At the hybrid DFT (HSE06) level, P in an interstitial position in diamond-cubic Ge (Fd-3m, no. 227) (net charge +1 e) (remark: from a small supercell, whose images affect the defect strongly) shows a dNN(P–Ge) of 2.21 Å, a radial force constant of the shortest P–Ge pair of 13.7 eV/Å², a 2nd to 3rd shortest P–Ge interatomic distance of 2.34 Å, a bond-stretching force constant between phosphorus and each of its 2nd to 3rd closest germanium atoms of 7.1 eV/Å², a phosphorus–germanium separation for the 4th to 5th closest neighbouring germanium atoms of 2.93 Å and a k_stretch(P–Ge) for the 4th–5th nearest Ge of 1.4 eV/Å².